DFT-PBEsol predicts that Ti2Nb3Co5 (P4/mmm) has a bulk modulus B of 217 GPa.
DFT-HSE06 gives Bi1 Hg1 Li1 (Cmcm) a calculated VBM–CBM gap of 0.00 eV.
WC predicts that Ba2CoZnO2S2 (P3m1) has a net magnetization of 0.38 μB per atom.
SevenNet-0 (machine-learned potential) predicts that Cd4 Se1 Te3 (P3m1) has an atomic volume of 34.8 Å³/atom.
PET-MAD-S 1.6 (machine-learned potential) gives As1 Ga5 In1 P5 (P3m1) a C44 of 37.87 GPa, a Poisson's ratio from the Hill-averaged bulk and shear moduli of 0.252, a hardness (Vickers, empirical estimate) of 6.552 GPa, a longitudinal wave velocity of the polycrystalline aggregate of 5.415 km/s, a transverse elastic wave velocity in the polycrystal of 3.118 km/s and a Debye temperature from elastic constants of 370.8 K.
GFN1-xTB (tight binding) predicts that Si2 Sn1 (Pmna) (+3% uniaxial strain along [010], other dimensions held) has an energy relative to the unstrained structure of 8.334 meV per atom and a uniaxial tensile stress (negative in compression) of 3.376 GPa.
DFT (LDA) gives silver gallium selenide (Ama2) (remark: doubtful: it includes the strain energy of another functional's geometry) a heat of formation of -0.29 eV/atom. In experiments on AgGaSe2 (I-42d), the formation enthalpy is -239.4 kJ/mol (298 K, EMF).
AM05 gives Al1 Cl4 Hg2 Tl1 (Cm) (remark: doubtful: it relaxed to a cell whose proportions differ from the given one's by over 8%) an average electron effective mass of 0.83 m_e.